When ScGa₂F₉ (No. 164) is calculated with HSE06 hybrid DFT, the mean electron effective mass is 0.57 m_e.